Simulation summary

| crystal | space group | case | theory | remark | result |
|---|---|---|---|---|---|
| trigonal Cd3HgSe6Zn2 | No. 156 | +1.5% biaxial strain in the (0001) plane | HSE06@PBE | - | calculated band gap 0.93 eV |
| hexagonal Mo2N3W | No. 187 | -2% biaxial strain in the (11-20) plane | r²SCAN | - | average volume per atom 9.8 Å³ per atom |
| trigonal ordered Hf0.5Zr0.5S0.75Se1.25 | No. 156 | +1% biaxial strain in the (0001) plane | PBE+D3(BJ) | - | strain energy 2.009 meV atom⁻¹; average in-plane stress (tensile positive) 1.419 GPa |
| orthorhombic ordered Ge0.5Si0.5O2 | No. 65 | +1.5% biaxial strain in the (001) plane | PBE+D3 | - | strain energy 4.659 meV atom⁻¹; average in-plane stress (tensile positive) 5.403 GPa |
| MoSSe | Cm | +1.5% biaxial strain in the (100) plane | GFN1-xTB (tight binding) | doubtful: it relaxed to a cell whose proportions differ from the given one's by over 8% | average volume per atom 19.5 Å³ per atom |
| orthorhombic Ga2Lu2Mn2O9 | No. 55 | - | r²SCAN | - | net spin moment 0.00 Bohr magnetons per atom |
| β′-AgMg | - | - | PBE | - | density of electronic states g(E) within roughly 0.2 eV on either side of the Fermi level 0.280 states/eV per atom; ⟨vF⟩ 12.72 10⁵ m/s |
| rhombohedral HgMnSe2 | No. 160 | - | r²SCAN | not the ground state; doubtful: it includes the strain energy of another functional's geometry | formation energy per atom -0.57 eV atom⁻¹ |